DFT results

NiSi [Pnma], P migration by the interstitial mechanism, at rest P takes a site of Ni and pushes that atom out / r2SCAN+rVV10 on rescaled r2SCAN geometries (remark: not checked against measurements; reaching this path from the most stable site may cost more) / [010] migration barrier ΔE_mig without zero-point vibrational energy (ZPVE) 1.60 eV / activation energy for migration parallel to [010] including r2SCAN zero-point energy 1.59 eV